the reaction of adsorbed HfF2 with adsorbed H to form adsorbed HfF and HF on the Si-terminated (210) surface of HfSi (lattice constants b < c < a) was studied in RPBE//rev-vdW-DF2 (remark: this method puts whole depositions too far uphill), where its reaction energy relative to isolated adsorbed species, without coadsorbate interactions equals 1.93 eV.
The reaction Ga-O-H* + SiH3(NiPr2) → Ga-O-SiH3* + HNiPr2 (next cycle's ligand exchange; following O-H* + GaMe3 → O-GaMe2* + CH4 and then O-GaMe2* + H2O → O-GaMe(OH)* + CH4 and then O-GaMe(OH)* + H2O → O-Ga(OH)2* + CH4; the grafted Ga is bonded to one O and one OH of the surface) on α-cristobalite SiO2(101) with a single-silanol density of 4.9 nm⁻² (1.63 nm² surface cell) was studied in RPBE//r2SCAN+rVV10 (remark: r2SCAN+rVV10 missed its lab check on barriers; a barrierless path may exist; the reference surface relaxed to a lower form; the starting fragment isn't quite the equation's), where its forward barrier relative to an intermediate equals 0.49 eV, its energy of the activated complex with the isolated reactants taken as zero equals 0.62 eV, its activation barrier for the reverse reaction, starting from the adsorbed products equals 0.89 eV and its overall barrier height including desorption, max(E_j − E_i) over all states i and later states j equals 0.62 eV.
Cr incorporated on the Ga sublattice in GaP (most stable configuration of each charge state) was studied in r2SCAN (remark: not checked against measurements), where its relaxation volume for q = +1, E_F at the VBM equals -0.4 Å3, its relaxation volume ΔV_rel of the +1 charge state, Fermi energy at the conduction band edge equals -3.5 Å3, its sensitivity of the defect formation energy to biaxial tensile strain in the (001) plane, charge state +1, electron chemical potential at the VBM equals 2 meV/% and its dE^f/dε under [110] uniaxial tension, charge state +1, E_F = E_V equals 1 meV/%.
Within HSE06, Fe on Ga's site next to S on N's site in wurtzite GaN in P63mc (in its lowest form at each charge) (remark: not checked against measurements) is found to have a ΔE_f (q = 0) at a hydrostatic volume change ΔV/V_0 = -1.5% of 262 meV, a ΔE_f (q = 0) at a hydrostatic volume change ΔV/V_0 = +1.5% of -257 meV, a ΔE_form (-2% biaxial strain, (001) plane, q = 0) of 570 meV, a ΔE_form (+2% biaxial strain, (001) plane, q = 0) of -574 meV, a formation enthalpy change of the defect in charge state 0 with uniaxial loading along [100] to -1% strain, preferred orientation of 89 meV and a formation enthalpy change of the defect in charge state 0 with uniaxial loading along [100] to +1% strain, preferred orientation of -107 meV.
Within r2SCAN+rVV10//rev-vdW-DF2, the reaction Ni(iPr-dad)2(g) + 10/3 (CH3)2NNH2(g) → Ni(s) + 32/3 CH3NCH2(g) + 4/3 CH4(g) (iPr-dad: 1,4-diisopropyl-1,4-diazabutadiene) (remark: this method missed its lab check, putting depositions too far uphill) is found to have a ΔE_elec of reaction of 6.85 eV, a free energy of reaction, ΔG_r, at 200 °C and a partial pressure of 1 bar for each gas of -0.65 eV, a free energy of reaction, ΔG_r, at 300 °C and a partial pressure of 1 bar for each gas of -2.01 eV and a free energy of reaction, ΔG_r, at 400 °C and a partial pressure of 1 bar for each gas of -3.37 eV.
Within HSE06 on r2SCAN geometries, an O atom (bonded to 2 In and 2 Ga; 3.97 Å from the defect) at interstitial H (charge -1; as a hydroxyl; nearest metals In at 2.4 Å, In at 2.5 Å, In at 2.5 Å, In at 2.9 Å and Ga at 3.2 Å) in amorphous indium-gallium oxide (2:1 In:Ga) (remark: such values missed their lab check; a learned potential made the glass; it may ionize in a larger cell; metals trap two of the electrons, and in HSE06 such forms are almost never as stable as charge +1; includes a lasting rearrangement of the glass) is found to have a ¹⁷O NMR quadrupolar coupling parameter C_Q of -1.61 MHz.
Within r2SCAN, heavily doped SiGe (F-43m) with 3.12% substitution of Si by Se ([Se] = 7.3×10²⁰ cm⁻³) (ordered alloy, neutral dopants in a periodic supercell, undoped r2SCAN lattice parameters, -43m site symmetry) (remark: not checked against measurements) is found to have a mean radius R_1 of the first coordination shell of Se of 2.602 angstrom, a distance of Se from the ideal lattice position of 0.00 angstrom, a mean bond distance between the atom to be replaced and its first neighbours in the perfect host crystal of 2.402 angstrom, an average linear lattice expansion if the cell were free to relax of 0.200 %, a solute lattice expansion coefficient (linear strain per solute number density) of 2.73 Å3 and a calculated band gap change due to dopant-induced lattice strain alone of 0.009 eV.
Within r2SCAN, substitutional Th at the Σ9 (221)[1-10] symmetric tilt grain boundary of fcc Ir (1 Th per 0.45 nm² of GB, tension ⊥ GB, 0 K, fixed lateral cell, 76-site bicrystal, min. lateral size 5.4 Å, GB–GB distance 13 Å) (remark: not checked against measurements; the boundary with Th gave way in part first, so it may depend much on the loading steps) is found to have a relative change in ideal tensile strength σ_max from the clean-boundary value of -35.2 %.
Within r2SCAN+rVV10//rev-vdW-DF2, the reaction Cu(CF2C(O)CHC(CF3)O)(hfac)* → Cu(CF2C(O)CHC(CF3)O)* + hfac* on Al/Cu-terminated η2-CuAl(001) (axes b < c < a) (hfac: hexafluoroacetylacetonate) (remark: this method puts whole depositions too far uphill) is found to have a reaction energy relative to isolated adsorbed species, without coadsorbate interactions of -0.53 eV.
Within r2SCAN on r2SCAN+rVV10 geometries, a Ti atom (in Cl3Ti; bonded to 3 Cl, and to 3 O of the surface) of reacted TiCl4 (split into Cl3Ti (on In and O) and Cl (on In)) on clean bixbyite In2O3(111) surface (coverage = 0.56/nm2) (remark: other products may be lower; less sure, as electrons probably drifted into a level that the hole pulls down) is found to have a Bader charge on core-ionised Ti, counting the hole's positive charge of 1.86 e and a Bader electrons gained by the adsorbate upon core-hole creation (overestimates the charge transfer) of 0.67.
Within LDA, a bilayer of ZrSSe (S-Zr-Se from the bottom) on ZrS2 in AbC CbA stacking (sites lettered from the bottom, anions in capitals, strained to a common lattice) (remark: not checked against measurements) is found to have an E_tot − E_tot(AbC AcB stacking) of 44.03 meV per unit cell, a perpendicular distance between facing atomic planes of neighbouring layers of 3.296 angstrom and an electrostatic potential jump from the vacuum below to the vacuum above of -49.1 mV.
Within HSE06 + one-dimensional multiphonon theory, Hg incorporated on the Sn sublattice in rutile SnO2 in P42/mnm, no. 136 (total spin moment of 2 μB in the 0 charge state and 1 μB in the -1 charge state) (remark: other routes probably dominate; such values missed their lab check badly, and real capture can be far faster) is found to have a direct nonradiative multiphonon hole capture cross section at T = 300 K, initial charge state -1 of 1.6e-19 cm², a direct nonradiative multiphonon hole capture cross section at T = 150 K, initial charge state -1 of 1.5e-19 cm², a direct nonradiative multiphonon hole capture cross section at T = 450 K, initial charge state -1 of 2.6e-19 cm², a nonradiative hole capture coefficient at 300 K, direct multiphonon emission, for a centre initially in charge state -1 of 1.6e-12 cm³/s and a thermal activation energy of σ_p near 300 K, hole capture by the defect in charge state -1 of 0.02 eV.